DFT results

Formula; Space group; System; Method; Result
monoclinic MgBi₂O₄; C2/m, monoclinic; arsenic incorporated on the oxygen sublattice (next to 1 Bi and 2 Mg), substitution level 1/16; DD-r2SCANH; "calculated maximum gap around the Fermi energy 1.371 eV; calculated ε(lowest unoccupied) − ε(highest occupied) 1.371 eV; net spin magnetic moment per cell 1 μ_B; max. atomic spin moment ms 0.526 μ_B"
tetragonal CdSn₄Se₅(100); I4/m, tetragonal; 18.6 Å thick film; WC; electron affinity 3.78 eV